DFT results

Ni₂Co₃ (No. 166), (10-11) slab, 4.2 Å slab | r2SCAN meta-GGA | magnetization M: 1.43 μ_B/atom
Mn₂Pd₃Co₄ (No. 12) | HISS | magnetization M: 1.85 μ_B/atom
Pt2ZnGe2 (P-3m1), (11-20) surface, 8.6 Å film | DFT-LDA | N(E) within ~0.2 eV of E_F: 0.311 states/eV per atom
WTa₂Zr₂C₅ (No. 12) | GGA-PBEsol | bulk elastic modulus: 306 GPa
ordered GeS₀.₅Se₀.₅ (No. 14) | r²SCAN+rVV10 | formation enthalpy: -0.27 eV per atom
Au₂Pt₂La (No. 71) | HSE06 hybrid DFT (remark: doubtful: the cell and its end members may not have kept one structure) | ΔE_mix vs. I4/mmm LaAu₄ and I4/mmm LaPt₄: -56.07 meV/atom
SnInCu (No. 131), (101) slab, 7.3 Å slab | GGA-PBEsol | work function Φ: 4.18 eV
Ir₂Si (No. 62), (010) slab, 6.0 Å slab | r²SCAN+SOC | work function Φ: 5.09 eV
Na3Ca3AlSb4 (P63mc), neutral Na vacancy, 44-atom cell, from the pure elements | DFT-LDA (remark: doubtful: it includes the strain energy of another functional's geometry) | formation energy: 1.60 eV
TaZr₃Se₇Te (No. 8) | OFR2 (remark: doubtful: it includes the strain energy of another functional's geometry) | formation enthalpy: -1.23 eV per atom
Mg2Zn4S5Te (P3), In substituting for Mg (4-fold site), 1 in 6 | vdW-DF-cx | calculated largest gap near E_F: 1.536 eV | calculated energy of the lowest unoccupied state relative to the highest occupied state: 0.000 eV
V₄NbZr (No. 216), Mn replacing vanadium, 1 out of 16 | vdW-DF-C09 (remark: doubtful: it includes the strain energy of another functional's geometry) | substitutional energy: -0.95 eV
Zn₇Mg₂Sr₃ (No. 12), (100) slab, 9.3 Å slab | PET-OMAD-S (machine-learned potential) | surface energy: 0.63 J/m^2
ordered MoSe₀.₅Te₁.₅, neutral Te vacancy (site 1 of 3) in a sheet, 36-atom simulation cell, with respect to the elemental phases | DFT-LDA (remark: doubtful: it includes the strain energy of another functional's geometry) | formation energy: 2.33 eV
Al₄Ga₃ZnCa₂ (No. 115), Cu replacing Ga (4-fold site), 1 out of 12 | HISS (remark: doubtful) | N(E) within ~0.4 eV of E_F: 0.172 states/eV per atom
PtSnVS₆ (No. 8) | r²SCAN+D3(BJ) | N(E) within ~0.2 eV of E_F: 0.220 states/eV per atom | near-E_F spin polarization: 67.48 % | largest atomic spin magnetic moment: 1.255 μB
BiCuS₂ (No. 43), (100) slab, 7.6 Å slab | MACE-MPA-0+D3(BJ) (machine-learned potential) | surface energy: 0.48 J/m^2
SnBa₃S₄ (No. 25), neutral Sn vacancy, simulation box of 32 atoms | r²SCAN+SOC | calculated largest gap near E_F: 1.718 eV | calculated energy of the lowest unoccupied state relative to the highest occupied state: 1.718 eV
SbAsP6 (R3) | PET-OMat-S (machine-learned potential) | formation enthalpy: 0.10 eV per atom
HgBaKSb (No. 216), neutral Ba vacancy, simulation box of 32 atoms | DFT-LDA | calculated energy of the lowest unoccupied state relative to the highest occupied state: 0.000 eV
alpha-zirconium diiodide, atomically thin sheet, 4 ML | DFT-LDA | ionisation energy: 4.11 eV
MgRh4Zn3 (R-3m), (11-20) surface, 8.5 Å film | HSE06 hybrid DFT | work function Φ: 4.57 eV
OsRb₂CsO₄ (No. 119) | GGA-PBEsol | N(E) within ~0.4 eV of E_F: 0.443 states/eV per atom | near-E_F spin polarization: 63.93 % | largest atomic spin magnetic moment: 0.423 μB
AuAg2S2 (I4/mmm), (101) surface, 10.8 Å film | SCAN+rVV10 | work function Φ: 5.66 eV